Task: estimate the r²SCAN result for VRh5Zn4 [P4/mmm].
Answer: DOS at the Fermi level 0.55 per eV per atom

Q: What does r²SCAN give for the Ba-Rh-In compound BaRhIn [Pnma]?
A: The computed band gap is 0.00 eV.

Q: What does r2SCAN+rVV10 give for Cs2Ag2HfS4 (cesium silver hafnium sulfide) [C222]?
A: The first-neighbor distance r(Hf–S) is 2.40 Å, the first-neighbor distance r(Ag–S) is 2.58 Å and the first-neighbor distance r(Cs–S) is 3.56 Å.

Task: estimate the r²SCAN result for AgOsCl6 [P42/m].
Answer: avg. spin mag. moment per Os (own + induced) 3 μB

Q: What does r2SCAN+rVV10 shifted to the HSE06 gap give for C6H2KN3O7 [P21/m]?
A: The refractive index at 589 nm in a direction 44° from the a axis is 1.50, the b-axis refractive index at 589 nm is 2.31 and the index of refraction at 589 nm for light polarized 33° from the c-axis is 2.62.

Q: What does r²SCAN give for Mg2InIrO6 [R3]?
A: The hole eff. mass (ab plane) is 9.3 m₀ and the effective mass of holes in the c direction is 5.5 m₀.

Q: What does r2SCAN+rVV10 give for (C10H6)(C8H4N2) [P-1]?
A: The formation energy per atom is 0.24 eV atom⁻¹.

Task: estimate the r²SCAN result for the Mg-Pd-Ga compound Mg3Pd4Ga4 [Immm].
Answer: computed band gap 0.00 eV

Q: What does r²SCAN give for the La-Mg-Ni compound La3Mg2Ni4 [C2/m]?
A: The hyperbolic bandwidth is 0.00 eV and the mean imaginary dielectric constant ε₂ due to interband transitions at wavelengths of 800 to 2500 nm is 44.

Q: What does r²SCAN give for the Sc-Ni-Rh compound Sc4Ni2Rh [R-3m]?
A: The average partial charge on scandium by Bader partitioning is 1.44 e, the average partial charge on nickel by Bader partitioning is -1.95 e and the average partial charge on rhodium by Bader partitioning is -1.86 e.

Task: estimate the r2SCAN+rVV10 result for CsYbGaS3 (cesium ytterbium gallium sulfide) [Cmcm].
Answer: Fermi-level DOS projected onto Yb 5d orbitals (per eV per Yb atom) 0.042, Fermi-level DOS projected onto Yb 4f orbitals (per eV per Yb atom) 2.76, Fermi-level DOS projected onto Ga 4s orbitals (per eV per Ga atom) 0.14, Fermi-level DOS projected onto Ga 4p orbitals (per eV per Ga atom) 0.090 and Fermi-level DOS projected onto S 3p orbitals (per eV per S atom) 0.048

Task: estimate the r²SCAN result for Pt2B (platinum boride) [Pnma].
Answer: ρλ along the worst axis 15.7 ×10⁻¹⁶ Ω m²

Q: What does r²SCAN give for Na3Dy3HfS8 (sodium dysprosium hafnium sulfide) [R-3m]?
A: The in-plane (ab) electron effective mass is 0.50 m₀ and the electron effective mass me* along the c direction is 1.8 m₀.

Task: estimate the r²SCAN result for the Ba-Ni-Pt-Sn compound Ba2NiPt3Sn4 [P-4m2].
Answer: Fermi-level DOS projected onto Ba 5d orbitals (per eV per Ba atom) 0.51, Fermi-level DOS projected onto Ni 3d orbitals (per eV per Ni atom) 0.74, Fermi-level DOS projected onto Pt 5d orbitals (per eV per Pt atom) 0.26, Fermi-level DOS projected onto Sn 5s orbitals (per eV per Sn atom) 0.043 and Fermi-level DOS projected onto Sn 5p orbitals (per eV per Sn atom) 0.53

Task: estimate the r2SCAN+rVV10 result for Ca2ZnBiSb (calcium zinc bismuth antimonide) [Pmmn].
Answer: average Bader volume of Ca 15.3 Å³, average Bader volume of Zn 20.3 Å³, average Bader volume of Bi 45.1 Å³ and average Bader volume of Sb 47.2 Å³

Task: estimate the r²SCAN result for Ta3NiC (tantalum nickel carbide) [Cmcm].
Answer: unscreened free-carrier plasma energy ħω_p 3.53 eV, minimum unscreened plasma energy over polarizations 2.65 eV, energy of the lowest plasmon mode 20.77 eV, solar absorptance of an opaque sample 44 %, visible light transmittance of a 10 nm film 24 % and hyperbolic bandwidth 0.00 eV